DFT results

When BaSb₂ in P2₁/m (+2.4% axial strain in the [001] direction) is calculated with DFT-r2SCAN (remark: doubtful), the mean density of states in a window of roughly ±0.2 eV centred on E_F is 0.103 states/eV per atom.